Simulation summary

r²SCAN on r²SCAN+rVV10 geometries predicts that a surface Hf atom (bonded to 7 O, and to O of the adsorbate; 4.6 Å below the adsorbate-free surface's top heavy atom) beside reacted HCOOH (split into CHO2 (on Hf) and H (on O)) on a-HfO2 (6.7 F/nm²) (at a coverage of 0.84/nm²) (remark: one small patch, and a learned potential made the glass; the surface is metastable, as it has a lower form; other products may be lower) has an atoms-in-molecules (AIM) charge on Hf in the ground state of 2.63 e and a net Bader charge of the core-ionized hafnium atom, core-hole charge included of 2.78 e.
r²SCAN gives Hf migration by the vacancy mechanism in TaN [P-6m2] (on Ta's site, paired with a vacancy of Ta) a QB(Hf, TS) from Bader charge analysis of 1.94 e, a transition-state hafnium magnetic moment of 0.09 μB, a transition-state relaxation volume of 0.8 Å³, a d_min(Hf-N) at the TS of 2.21 Å and a d_min(Hf-Ta) at the TS of 2.86 Å.
r²SCAN gives substitutional hafnium on an titanium site in a-Ti35Al15N50 (average over sites) (remark: a learned potential made the glass) a net atomic charge of Hf from Bader analysis of 2.08 e, a volume assigned to hafnium by Bader partitioning of the charge density of 12.6 Å³, a magnetic moment of Hf of 0 μB and a minimum interatomic distance to Hf of 2.08 Å.
r²SCAN gives Hf at the Y position in cubic yttrium sesquioxide (charge -1, on the Y site with 6 O at 2.25 to 2.33 Å, atom: Hf with 6 O at 2.08 to 2.76 Å, part of the defect) a QTAIM atomic charge of Hf in the ground state of 1.78 e.